crystal & symmetry & method & superconducting transition temperature from isotropic Eliashberg theory including spin-orbit coupling [K] \\
\hline
ThPo & Pm$\bar{3}$m & isotropic Eliashberg theory in PBEsol, with spin-orbit coupling & 0.0 \\
Ca$_{2}$HgGa & Fm$\bar{3}$m & isotropic Eliashberg theory in PBEsol, with spin-orbit coupling & 0.5 \\
AuPbBi & F-43m & isotropic Eliashberg theory in PBEsol, with spin-orbit coupling & 1.1 \\
InPb3 & Pm-3m & isotropic Eliashberg theory in PBEsol, with spin-orbit coupling & 7.7 \\